{"compound": "Rb2Pt3Se4", "space_group": "Fmmm, No. 69", "method": "DFT (PBEsol)", "bulk modulus K [GPa]": 22}
{"compound": "MgScPtAu", "space_group": "F-43m", "method": "hybrid DFT (HSE06)", "bulk modulus K [GPa]": 116}
{"compound": "Cd3AsBr2Cl", "space_group": "Pm, No. 6", "method": "DFT (r2SCAN)", "bulk modulus K [GPa]": 16}
{"compound": "Na2InAlS4", "space_group": "I-4, No. 82", "method": "DFT (PBEsol)", "bulk modulus K [GPa]": 32}
{"compound": "Ca4Cd2SbAsBi2", "space_group": "Cm, No. 8", "method": "PET-MAD-S 1.6 (machine-learned potential)", "bulk modulus K [GPa]": 38}
{"compound": "YAlWO6", "space_group": "P312", "method": "DFT (PBEsol)", "bulk modulus K [GPa]": 166}
{"compound": "BeHg2ZnS4", "space_group": "P3m1", "method": "PET-OMAD-S (machine-learned potential)", "bulk modulus K [GPa]": 66}
{"compound": "Ca2Fe2Ge2C", "space_group": "C2/m", "method": "DFT (PBEsol)", "bulk modulus K [GPa]": 86}
{"compound": "InBPSb", "space_group": "R3m, No. 160", "method": "DFT (PBEsol)", "bulk modulus K [GPa]": 77}
{"compound": "ZnCd3C4N8", "space_group": "R-3m, No. 166", "method": "PET-OMAD-S (machine-learned potential)", "bulk modulus K [GPa]": 98}
{"compound": "Pb3W2N6", "space_group": "I4/mmm, No. 139", "method": "SevenNet-l3i5 (machine-learned potential)", "bulk modulus K [GPa]": 111}
{"compound": "Ga2Al4P3Bi3", "space_group": "P-4m2, No. 115", "method": "PET-MAD-S 1.6+D3(BJ) (machine-learned potential)", "bulk modulus K [GPa]": 60}